Q: What does rev-vdW-DF2 give for tetragonal ordered Sn0.5Ge0.5O in No. 129?
A: The ΔE_f is -1.33 eV atom⁻¹.

Q: What does r2SCAN give for monoclinic In3As2Sb in No. 10?
A: The ΔE_f is -0.10 eV atom⁻¹.

Task: estimate the PBE result for AlTaO4 in C2/c (remark: doubtful: it includes the strain energy of another functional's geometry).
Answer: ΔE_f -2.80 eV atom⁻¹

Q: What does PBEsol give for InGaSb2 in P3m1?
A: The ΔE_f is -0.08 eV atom⁻¹.